DFT results

hydroxylated (101) face of α-cristobalite SiO₂ with 4.9 OH nm⁻² present as single silanols, band of the Hf-N stretch of NH bonded to C and Hf (one mode per cell) at the reacting site after the step O-HfCl3* + MeNH2 → O-HfCl2(NHMe)* + HCl (earlier: HfCl4 binds at O-H and loses Cl as HCl), 1.6 nm² supercell | r2SCAN+rVV10 (remark: such values missed their lab check in r2SCAN+rVV10; the product may have lower forms; less sure, as it couples to atoms that were held) | wave number (harmonic): 478 cm⁻¹ | harmonic wavenumber after deuteration (H → D): 446 cm⁻¹